Simulation summary

We ran LAK with a full core hole on r2SCAN geometries on an O atom (neighbours In at 2.09 Å (which has 5 O), In at 2.22 Å (6 O), In at 2.24 Å (6 O), In at 2.25 Å (6 O)) in a-InGaZnO (In:Ga:Zn = 10:1:1) (quenched sample no. 5, free of defects, convolved with a 1 eV broadening function, energies calibrated on the observed peak of ZnO) (remark: such values missed their lab check; a learned potential made the glass) and found that its oxygen K-edge XAS onset (0.25 Mb cross-section threshold) is 531.67 eV, its spectral centroid Ec of the oxygen K-edge absorption in the range 528 to 548 eV is 538.13 eV, its X-ray absorption peak energy Ep (O K edge, 1st of 2 peaks) is 533.6 eV and its O K-edge NEXAFS peak energy (2nd peak out of 2) is 538.6 eV.

We ran r2SCAN with half a core hole on an O atom (neighbours Ga at 1.83 Å (which has 4 O), Ga at 1.91 Å (4 O), Zn at 2.00 Å (5 O); 2.59 Å from the defect) at an O vacancy (charge 0; the missing O was bonded to 3 Ga; nearest metals Ga at 1.5 Å, Ga at 1.8 Å, Ga at 2.4 Å, Zn at 3.2 Å and Ga at 3.5 Å) in amorphous gallium-zinc oxide (5:1 Ga:Zn) (convolved with a 1 eV broadening function, energies calibrated on the observed peak of ZnO) (remark: such values missed their lab check; a learned potential made the glass) and found that its oxygen K-edge XAS onset (0.25 Mb cross-section threshold) is 532.13 eV, its spectral centroid Ec of the oxygen K-edge absorption in the range 528 to 548 eV is 538.94 eV, its X-ray absorption peak energy Ep (O K edge, 1st of 5 peaks) is 534.7 eV, its O K-edge NEXAFS peak energy (2nd peak out of 5) is 538.1 eV, its photon energy at the 3rd of 5 O K-edge absorption maxima is 540.2 eV and its position of the 4th of 5 absorption peaks at the O K edge is 542.4 eV.

We ran r2SCAN with half a core hole on an O atom (neighbours Zn at 1.87 Å (which has 4 O), In at 2.04 Å (5 O), In at 2.12 Å (5 O)) in a-InGaZnO (In:Ga:Zn = 4:2:3) (quenched sample no. 6, free of defects, convolved with a 1 eV broadening function, energies calibrated on the observed peak of ZnO) (remark: such values missed their lab check; a learned potential made the glass) and found that its oxygen K-edge XAS onset (0.25 Mb cross-section threshold) is 531.21 eV, its spectral centroid Ec of the oxygen K-edge absorption in the range 528 to 548 eV is 538.91 eV, its X-ray absorption peak energy Ep (O K edge, 1st of 3 peaks) is 535.0 eV, its O K-edge NEXAFS peak energy (2nd peak out of 3) is 537.6 eV and its photon energy at the 3rd of 3 O K-edge absorption maxima is 545.0 eV.

When an O atom (neighbours Ga at 1.84 Å (which has 4 O), Ga at 1.85 Å (4 O), Ga at 1.87 Å (4 O)) in amorphous In-Ga-Zn oxide (In:Ga:Zn = 1:4:1) (defect-free, quenched sample 3, 1 eV broadening, energy scale calibrated to ZnO's measured peak) is calculated with LAK with a full core hole on r2SCAN geometries (remark: such values missed their lab check; a learned potential made the glass), the oxygen K-edge XAS onset (0.25 Mb cross-section threshold) is 533.59 eV, the spectral centroid Ec of the oxygen K-edge absorption in the range 528 to 548 eV is 539.08 eV, the X-ray absorption peak energy Ep (O K edge, 1st of 2 peaks) is 535.5 eV and the O K-edge NEXAFS peak energy (2nd peak out of 2) is 538.9 eV.

We ran r2SCAN with half a core hole on an O atom (neighbours Ga at 1.83 Å (which has 4 O), Ga at 1.85 Å (4 O), Zn at 1.94 Å (4 O)) in low-density amorphous structure of InGaZnO4 at 5.24 grams per cubic centimetre (quenched sample no. 6, free of defects, convolved with a 1 eV broadening function, energies calibrated on the observed peak of ZnO) (remark: such values missed their lab check; a learned potential made the glass) and found that its oxygen K-edge XAS onset (0.25 Mb cross-section threshold) is 533.08 eV, its spectral centroid Ec of the oxygen K-edge absorption in the range 528 to 548 eV is 539.24 eV and its oxygen K-shell absorption peak energy Ep (only peak) is 536.9 eV.

We ran r2SCAN with half a core hole on an O atom (neighbours Ga at 1.88 Å (which has 4 O), Zn at 1.93 Å (4 O), Zn at 2.09 Å (4 O), Zn at 2.10 Å (4 O); 1.54 Å from the defect) at an O vacancy (charge +2; the missing O was bonded to 1 Ga and 3 Zn; nearest metals Zn at 1.8 Å, Zn at 2.1 Å, Zn at 2.3 Å, Ga at 2.5 Å and Zn at 3.2 Å) in amorphous gallium-zinc oxide (1:5 Ga:Zn) (convolved with a 1 eV broadening function, energies calibrated on the observed peak of ZnO) (remark: such values missed their lab check; a learned potential made the glass) and found that its oxygen K-edge XAS onset (0.25 Mb cross-section threshold) is 532.24 eV, its spectral centroid Ec of the oxygen K-edge absorption in the range 528 to 548 eV is 538.94 eV and its oxygen K-shell absorption peak energy Ep (only peak) is 534.6 eV.

We ran r2SCAN with half a core hole on an O atom (neighbours Ga at 1.83 Å (which has 4 O), Ga at 1.88 Å (4 O), In at 2.45 Å (7 O), In at 2.62 Å (6 O)) in amorphous indium-gallium oxide (2:1 In:Ga) (quenched sample no. 1, free of defects, convolved with a 1 eV broadening function, energies calibrated on the observed peak of ZnO) (remark: such values missed their lab check; a learned potential made the glass) and found that its oxygen K-edge XAS onset (0.25 Mb cross-section threshold) is 532.30 eV, its spectral centroid Ec of the oxygen K-edge absorption in the range 528 to 548 eV is 538.92 eV, its X-ray absorption peak energy Ep (O K edge, 1st of 3 peaks) is 534.3 eV, its O K-edge NEXAFS peak energy (2nd peak out of 3) is 537.3 eV and its photon energy at the 3rd of 3 O K-edge absorption maxima is 542.6 eV.

When an O atom (neighbours Zn at 1.86 Å (which has 4 O), Zn at 1.90 Å (4 O), Zn at 1.91 Å (5 O)) in amorphous In-Zn oxide (In:Zn = 1:5) (defect-free, quenched sample 6, rearranged to a lower form, 1 eV broadening, energy scale calibrated to ZnO's measured peak) is calculated with LAK with a full core hole on r2SCAN geometries (remark: such values missed their lab check; a learned potential made the glass), the oxygen K-edge XAS onset (0.25 Mb cross-section threshold) is 531.51 eV, the spectral centroid Ec of the oxygen K-edge absorption in the range 528 to 548 eV is 538.69 eV, the X-ray absorption peak energy Ep (O K edge, 1st of 4 peaks) is 534.1 eV, the O K-edge NEXAFS peak energy (2nd peak out of 4) is 536.5 eV, the photon energy at the 3rd of 4 O K-edge absorption maxima is 537.9 eV and the position of the 4th of 4 absorption peaks at the O K edge is 546.9 eV.

When an O atom (neighbours Ga at 1.83 Å (which has 4 O), In at 2.08 Å (5 O), In at 2.20 Å (6 O)) in amorphous indium-gallium oxide (1:2 In:Ga) (quenched sample no. 3, free of defects, convolved with a 1 eV broadening function, energies calibrated on the observed peak of ZnO) is calculated with LAK with a full core hole on r2SCAN geometries (remark: such values missed their lab check; a learned potential made the glass), the oxygen K-edge XAS onset (0.25 Mb cross-section threshold) is 531.86 eV, the spectral centroid Ec of the oxygen K-edge absorption in the range 528 to 548 eV is 538.26 eV, the X-ray absorption peak energy Ep (O K edge, 1st of 2 peaks) is 533.6 eV and the O K-edge NEXAFS peak energy (2nd peak out of 2) is 537.3 eV.

We ran r2SCAN with half a core hole on an O atom (neighbours Zn at 1.85 Å (which has 3 O), Zn at 1.89 Å (4 O), Zn at 1.89 Å (4 O); 3.74 Å from the defect) at an O vacancy (charge 0; the missing O was bonded to 1 In and 3 Zn; nearest metals Zn at 1.8 Å, Zn at 1.9 Å, In at 2.2 Å, Zn at 2.8 Å and Zn at 3.4 Å) in amorphous indium-zinc oxide (1:3 In:Zn) (convolved with a 1 eV broadening function, energies calibrated on the observed peak of ZnO) (remark: such values missed their lab check; a learned potential made the glass) and found that its oxygen K-edge XAS onset (0.25 Mb cross-section threshold) is 531.49 eV, its spectral centroid Ec of the oxygen K-edge absorption in the range 528 to 548 eV is 538.88 eV, its X-ray absorption peak energy Ep (O K edge, 1st of 4 peaks) is 534.7 eV, its O K-edge NEXAFS peak energy (2nd peak out of 4) is 536.8 eV, its photon energy at the 3rd of 4 O K-edge absorption maxima is 539.5 eV and its position of the 4th of 4 absorption peaks at the O K edge is 543.7 eV.

We ran r2SCAN with a full core hole on an O atom (neighbours Ga at 1.95 Å (which has 5 O), Zn at 2.01 Å (4 O), In at 2.14 Å (6 O), Zn at 2.17 Å (6 O)) in amorphous In-Ga-Zn oxide (In:Ga:Zn = 2:1:1) (defect-free, quenched sample 8, 1 eV broadening, energy scale calibrated to ZnO's measured peak) (remark: such values missed their lab check; a learned potential made the glass) and found that its oxygen K-edge XAS onset (0.25 Mb cross-section threshold) is 532.15 eV, its spectral centroid Ec of the oxygen K-edge absorption in the range 528 to 548 eV is 538.12 eV, its X-ray absorption peak energy Ep (O K edge, 1st of 3 peaks) is 534.9 eV, its O K-edge NEXAFS peak energy (2nd peak out of 3) is 538.7 eV and its photon energy at the 3rd of 3 O K-edge absorption maxima is 545.3 eV.

When an O atom (neighbours Ga at 1.90 Å (which has 4 O), Ga at 1.90 Å (4 O), Ga at 1.98 Å (5 O)) in amorphous Ga2O3 (defect-free, quenched sample 8, 1 eV broadening, energy scale calibrated to ZnO's measured peak) is calculated with r2SCAN with half a core hole (remark: such values missed their lab check; a learned potential made the glass), the oxygen K-edge XAS onset (0.25 Mb cross-section threshold) is 533.05 eV, the spectral centroid Ec of the oxygen K-edge absorption in the range 528 to 548 eV is 539.36 eV, the X-ray absorption peak energy Ep (O K edge, 1st of 3 peaks) is 535.8 eV, the O K-edge NEXAFS peak energy (2nd peak out of 3) is 539.3 eV and the photon energy at the 3rd of 3 O K-edge absorption maxima is 546.6 eV.

We ran LAK with a full core hole on r2SCAN geometries on an O atom (neighbours Ga at 1.92 Å (which has 4 O), In at 2.19 Å (6 O), In at 2.21 Å (5 O), In at 2.43 Å (6 O); 2.69 Å from the defect) at an O vacancy (charge +2; the missing O was bonded to 3 In and 1 Zn; nearest metals In at 2.2 Å, Zn at 2.4 Å, In at 2.4 Å, In at 2.5 Å and Zn at 2.8 Å) in a-InGaZnO (In:Ga:Zn = 2:1:3) (convolved with a 1 eV broadening function, energies calibrated on the observed peak of ZnO) (remark: such values missed their lab check; a learned potential made the glass) and found that its oxygen K-edge XAS onset (0.25 Mb cross-section threshold) is 531.97 eV, its spectral centroid Ec of the oxygen K-edge absorption in the range 528 to 548 eV is 538.12 eV, its X-ray absorption peak energy Ep (O K edge, 1st of 2 peaks) is 533.8 eV and its O K-edge NEXAFS peak energy (2nd peak out of 2) is 538.5 eV.

When an O atom (neighbours Ga at 1.87 Å (which has 4 O), In at 2.15 Å (5 O), In at 2.18 Å (6 O); 2.6 Å from the defect) at an O vacancy (charge +2; the missing O was bonded to 1 In and 2 Ga; nearest metals Ga at 2.2 Å, In at 2.3 Å, Ga at 2.4 Å, Ga at 3.4 Å and Zn at 3.5 Å) in a-InGaZnO (In:Ga:Zn = 2:3:1) (convolved with a 1 eV broadening function, energies calibrated on the observed peak of ZnO) is calculated with LAK with a full core hole on r2SCAN geometries (remark: such values missed their lab check; a learned potential made the glass), the oxygen K-edge XAS onset (0.25 Mb cross-section threshold) is 531.40 eV, the spectral centroid Ec of the oxygen K-edge absorption in the range 528 to 548 eV is 538.28 eV, the X-ray absorption peak energy Ep (O K edge, 1st of 2 peaks) is 532.6 eV and the O K-edge NEXAFS peak energy (2nd peak out of 2) is 537.7 eV.

We ran r2SCAN with half a core hole on an O atom (neighbours Ga at 1.88 Å (which has 4 O), Ga at 1.92 Å (4 O), Ga at 1.98 Å (4 O); 1.92 Å from the defect) at an O vacancy (charge +2; the missing O was bonded to 2 Ga and 2 Zn; nearest metals Ga at 1.8 Å, Ga at 2.4 Å, Zn at 2.5 Å, Zn at 2.8 Å and Zn at 2.8 Å) in amorphous gallium-zinc oxide (1:1 Ga:Zn) (convolved with a 1 eV broadening function, energies calibrated on the observed peak of ZnO) (remark: such values missed their lab check; a learned potential made the glass; includes a lasting rearrangement of the glass) and found that its oxygen K-edge XAS onset (0.25 Mb cross-section threshold) is 532.54 eV, its spectral centroid Ec of the oxygen K-edge absorption in the range 528 to 548 eV is 538.83 eV, its X-ray absorption peak energy Ep (O K edge, 1st of 2 peaks) is 535.6 eV and its O K-edge NEXAFS peak energy (2nd peak out of 2) is 541.3 eV.

We ran r2SCAN with a full core hole on an O atom (of a hydroxyl; neighbours Ga at 1.87 Å (which has 4 O), Ga at 2.05 Å (5 O); H at 0.997 Å; 1.0 Å from the defect) at interstitial H (charge +1; as a hydroxyl; nearest metals Ga at 2.2 Å, Ga at 2.5 Å, Ga at 2.7 Å, In at 2.8 Å and Ga at 3.3 Å) in amorphous In-Ga-Zn oxide (In:Ga:Zn = 2:2:1) (1 eV broadening, energy scale calibrated to ZnO's measured peak) (remark: such values missed their lab check; a learned potential made the glass) and found that its oxygen K-edge XAS onset (0.25 Mb cross-section threshold) is 533.83 eV, its spectral centroid Ec of the oxygen K-edge absorption in the range 528 to 548 eV is 539.54 eV, its X-ray absorption peak energy Ep (O K edge, 1st of 3 peaks) is 536.7 eV, its O K-edge NEXAFS peak energy (2nd peak out of 3) is 538.8 eV and its photon energy at the 3rd of 3 O K-edge absorption maxima is 541.2 eV.

We ran r2SCAN with a full core hole on an O atom (neighbours Zn at 1.96 Å (which has 4 O), In at 2.03 Å (4 O), In at 2.07 Å (5 O)) in a-InGaZnO (In:Ga:Zn = 1:1:2) (quenched sample no. 8, free of defects, convolved with a 1 eV broadening function, energies calibrated on the observed peak of ZnO) (remark: such values missed their lab check; a learned potential made the glass) and found that its oxygen K-edge XAS onset (0.25 Mb cross-section threshold) is 530.75 eV, its spectral centroid Ec of the oxygen K-edge absorption in the range 528 to 548 eV is 538.28 eV, its X-ray absorption peak energy Ep (O K edge, 1st of 3 peaks) is 532.6 eV, its O K-edge NEXAFS peak energy (2nd peak out of 3) is 538.2 eV and its photon energy at the 3rd of 3 O K-edge absorption maxima is 545.3 eV.

When an O atom (neighbours Ga at 1.86 Å (which has 4 O), Zn at 1.93 Å (4 O), In at 2.13 Å (3 O); 2.64 Å from the defect) at an O vacancy (charge 0; the missing O was bonded to 1 In and 2 Zn; nearest metals Zn at 1.6 Å, Zn at 1.7 Å, In at 1.8 Å, Zn at 2.8 Å and In at 3.0 Å) in a-InGaZnO (In:Ga:Zn = 1:1:4) (convolved with a 1 eV broadening function, energies calibrated on the observed peak of ZnO) is calculated with r2SCAN with a full core hole (remark: such values missed their lab check; a learned potential made the glass), the oxygen K-edge XAS onset (0.25 Mb cross-section threshold) is 531.79 eV, the spectral centroid Ec of the oxygen K-edge absorption in the range 528 to 548 eV is 538.35 eV, the X-ray absorption peak energy Ep (O K edge, 1st of 2 peaks) is 535.4 eV and the O K-edge NEXAFS peak energy (2nd peak out of 2) is 543.2 eV.

We ran r2SCAN with half a core hole on an O atom (neighbours Zn at 2.06 Å (which has 4 O), In at 2.12 Å (5 O), In at 2.17 Å (6 O), In at 2.37 Å (6 O)) in amorphous In-Zn oxide (In:Zn = 2:1) (defect-free, quenched sample 6, 1 eV broadening, energy scale calibrated to ZnO's measured peak) (remark: such values missed their lab check; a learned potential made the glass) and found that its oxygen K-edge XAS onset (0.25 Mb cross-section threshold) is 531.30 eV, its spectral centroid Ec of the oxygen K-edge absorption in the range 528 to 548 eV is 538.33 eV, its X-ray absorption peak energy Ep (O K edge, 1st of 4 peaks) is 533.2 eV, its O K-edge NEXAFS peak energy (2nd peak out of 4) is 536.8 eV, its photon energy at the 3rd of 4 O K-edge absorption maxima is 538.9 eV and its position of the 4th of 4 absorption peaks at the O K edge is 545.1 eV.

We ran r2SCAN with a full core hole on an O atom (of a hydroxyl; neighbours Ga at 1.87 Å (which has 4 O), In at 2.19 Å (5 O); H at 0.999 Å; 1.0 Å from the defect) at interstitial H (charge +1; as a hydroxyl; nearest metals Ga at 2.4 Å, In at 2.6 Å, Ga at 2.7 Å, Ga at 2.9 Å and Ga at 3.0 Å) in amorphous In-Ga oxide (In:Ga = 1:5) (1 eV broadening, energy scale calibrated to ZnO's measured peak) (remark: such values missed their lab check; a learned potential made the glass) and found that its oxygen K-edge XAS onset (0.25 Mb cross-section threshold) is 533.56 eV, its spectral centroid Ec of the oxygen K-edge absorption in the range 528 to 548 eV is 539.56 eV and its oxygen K-shell absorption peak energy Ep (only peak) is 539.0 eV.

When an O atom (neighbours Ga at 1.89 Å (which has 4 O), Zn at 1.93 Å (3 O), Ga at 1.96 Å (5 O); 2.99 Å from the defect) at an O vacancy (charge 0; the missing O was bonded to 2 Ga and 1 Zn; nearest metals Ga at 1.5 Å, Ga at 1.6 Å, Zn at 1.9 Å, Ga at 3.5 Å and Zn at 3.5 Å) in a-InGaZnO (In:Ga:Zn = 1:3:2) (convolved with a 1 eV broadening function, energies calibrated on the observed peak of ZnO) is calculated with r2SCAN with a full core hole (remark: such values missed their lab check; a learned potential made the glass), the oxygen K-edge XAS onset (0.25 Mb cross-section threshold) is 531.64 eV, the spectral centroid Ec of the oxygen K-edge absorption in the range 528 to 548 eV is 538.47 eV, the X-ray absorption peak energy Ep (O K edge, 1st of 4 peaks) is 534.9 eV, the O K-edge NEXAFS peak energy (2nd peak out of 4) is 537.4 eV, the photon energy at the 3rd of 4 O K-edge absorption maxima is 539.9 eV and the position of the 4th of 4 absorption peaks at the O K edge is 543.7 eV.

We ran LAK with a full core hole on r2SCAN geometries on an O atom (of a hydroxyl; neighbours In at 2.14 Å (which has 6 O), In at 2.31 Å (6 O), In at 2.46 Å (6 O); H at 0.977 Å; 0.98 Å from the defect) at interstitial H (charge +1; as a hydroxyl; nearest metals In at 2.6 Å, In at 2.7 Å, In at 2.8 Å, Ga at 2.8 Å and In at 2.9 Å) in a-InGaZnO (In:Ga:Zn = 3:1:2) (convolved with a 1 eV broadening function, energies calibrated on the observed peak of ZnO) (remark: such values missed their lab check; a learned potential made the glass) and found that its oxygen K-edge XAS onset (0.25 Mb cross-section threshold) is 533.36 eV, its spectral centroid Ec of the oxygen K-edge absorption in the range 528 to 548 eV is 539.02 eV, its X-ray absorption peak energy Ep (O K edge, 1st of 2 peaks) is 536.0 eV and its O K-edge NEXAFS peak energy (2nd peak out of 2) is 539.5 eV.

When an O atom (neighbours In at 2.07 Å (which has 6 O), In at 2.16 Å (6 O), In at 2.23 Å (6 O), In at 2.41 Å (6 O)) in a-InGaZnO (In:Ga:Zn = 4:1:1) (quenched sample no. 7, free of defects, convolved with a 1 eV broadening function, energies calibrated on the observed peak of ZnO) is calculated with r2SCAN with half a core hole (remark: such values missed their lab check; a learned potential made the glass), the oxygen K-edge XAS onset (0.25 Mb cross-section threshold) is 531.17 eV, the spectral centroid Ec of the oxygen K-edge absorption in the range 528 to 548 eV is 538.50 eV, the X-ray absorption peak energy Ep (O K edge, 1st of 2 peaks) is 533.0 eV and the O K-edge NEXAFS peak energy (2nd peak out of 2) is 539.8 eV.

When an O atom (neighbours Ga at 1.81 Å (which has 4 O), Zn at 2.06 Å (5 O), In at 2.23 Å (6 O), In at 2.31 Å (6 O); 2.72 Å from the defect) at an O vacancy (charge +2; the missing O was bonded to 1 In, 2 Ga and 1 Zn; nearest metals Zn at 2.4 Å, Ga at 2.5 Å, In at 2.8 Å, Ga at 2.9 Å and Ga at 3.5 Å) in a-InGaZnO (In:Ga:Zn = 3:2:1) (convolved with a 1 eV broadening function, energies calibrated on the observed peak of ZnO) is calculated with LAK with a full core hole on r2SCAN geometries (remark: such values missed their lab check; a learned potential made the glass), the oxygen K-edge XAS onset (0.25 Mb cross-section threshold) is 532.13 eV, the spectral centroid Ec of the oxygen K-edge absorption in the range 528 to 548 eV is 538.36 eV, the X-ray absorption peak energy Ep (O K edge, 1st of 3 peaks) is 533.9 eV, the O K-edge NEXAFS peak energy (2nd peak out of 3) is 537.3 eV and the photon energy at the 3rd of 3 O K-edge absorption maxima is 542.3 eV.